DFT results

Compound, Case, Method, Remark, "Reactive chemisorption energy, gas-phase reference (negative = exothermic) [eV]"
"SiH2(NEt2)2 adsorbed on fluorinated rutile TiO2(110), with 5.2 terminal F and 5.2 bridging F per nm²", "coverage 0.65 per nm², reacted: SiC8H22N2F (with F from the surface, unbound), 1 Si-H bond opened and 1 N-H bond formed", rev-vdW-DF2//r²SCAN+rVV10, "not checked against measurements; electrons probably enter the slab's conduction band, so it's sensitive to the cell and method; depends on the slab's thickness; the surface is metastable, as it has a lower form; other products may be lower", -3.49